Calculated properties

When a neutral Te vacancy (site 5 of 6) in MgCdZn4Te6 [Pmm2] (24-atom cell, from the pure elements) is calculated with GAM (remark: doubtful: it includes the strain energy of another functional's geometry), the E_form is 2.12 eV.
When neutral v_U in UAsSb [P4/nmm] (24-atom cell, from the pure elements) is calculated with PBEsol, the E_form is 3.20 eV.